DFT results

PBEsol run on orthorhombic KLi2Sb [Pmmn] finished: mass per unit volume = 2.703 g/cc, mean distance to the closest neighbouring atom = 2.960 Å, a-axis length = 4.743 Å, unit-cell parameter b = 7.012 Å, unit-cell edge length c = 6.455 Å, mean bond length between the Sb site and its 6 nearest neighbours = 2.790 Å
SevenNet-0 (machine-learned potential) run on tetragonal CrCo2GaC [P4/mmm] finished: average volume per atom = 10.8 Å³/atom
PBEsol run on Ca2AsI [R-3m], on the lattice of Ca2PI finished: mean distance to the closest neighbouring atom = 2.960 Å, mean bond length between the As site and its 6 nearest neighbours = 2.847 Å
OFR2 run on tetragonal YPt2Ge2 [I4/mmm] finished: heat of formation = -0.82 eV per atom
HSE06 run on orthorhombic GaAl3N3As [Amm2] (remark: doubtful: it includes the strain energy of another functional's geometry) finished: heat of formation = -0.75 eV per atom
PET-OMat-S+D3(BJ) (machine-learned potential) run on As4TeSe3Cl4 [P1] (remark: doubtful: the cell and its end members may not have kept one structure) finished: energy relative to the composition-weighted average of AsSeCl and AsTeCl in their C2/m forms = 4.465 meV per atom
SOGGA run on orthorhombic Sn2Ge5C [Cmm2] finished: average volume per atom = 22.0 Å³/atom
HSE06 run on tetragonal MgSc2Ni [P4/mmm] (remark: without LO-TO splitting) finished: ω_max(Γ) = 250 cm^-1
optB88-vdW run on orthorhombic MgZn3Te3Se [Amm2] finished: m_h* (harmonic average over directions) = 0.227 m_0
PET-OMat-S (machine-learned potential) run on Ti4FeNi [P4/mmm] finished: heat of formation = -0.28 eV per atom
PBEsol run on NaLaSe2 [R-3m] finished: calculated E_gap = 2.05 eV
MACE-MPA-0+D3(BJ) (machine-learned potential) run on Li2TeI6 [P-31m] finished: average volume per atom = 34.7 Å³/atom